At the GGA-PBEsol level, Sc_Nb in VNbGe2Sb2 (No. 99) (1 out of 4) shows an electronic DOS in a window of about ±0.4 eV centered on the Fermi energy of 0.389 states/eV per atom.
According to WC, PtIrSc2 (No. 123) has a calculated E_gap of 0.00 eV.
According to LDA, ordered Hf1.5Ti1.5Si2 (No. 38) (remark: doubtful: it includes the strain energy of another functional's geometry) has an energy of mixing ΔE_mix (reference states: Hf3Si2 and Ti3Si2, both in space group P4/mbm) of 30.71 meV per atom.
According to GW (G0W0 from PBE), neutral In_Al in Al3GaIn2As6 (No. 157) (36 atoms per supercell) has a calculated widest band gap in the vicinity of the Fermi level of 1.350 eV and a calculated HOMO-LUMO gap of 1.350 eV.